Simulation summary

r2SCAN predicts that titanium(II) selenide (space group P$\bar{6}$m2, #187) has a nearest neighbours (Ti–Se) of 2.60 Å.
r2SCAN predicts that Sr5Mg4 (space group C2/m) has a nearest neighbours (Mg–Mg) of 3.02 Å and a nearest neighbours (Sr–Mg) of 3.55 Å.